At the HSE03 level, Sn2GeSiO8 (Cmm2) (+1.5% (010) biaxial strain) shows a computed smallest direct gap of 2.395 eV. Experimentally, unstrained InGaZnO4 (R-3m) has a band gap of 3.5 eV (single crystal). According to HSEsol, InGaZnO4 (indium gallium zinc oxide) (R3m) (+0.8% (0001) biaxial strain) has a computed smallest direct gap of 2.675 eV. According to PBE+D3(BJ), Al8SeS7 (P3m1) (at 0.5 gigapascals) has a computed smallest direct gap of 2.335 eV. At the PBEsol level, Li2WO4 (lithium tungsten oxide) (Fd-3m) (-2.4% (001) biaxial strain) shows a computed smallest direct gap of 4.572 eV.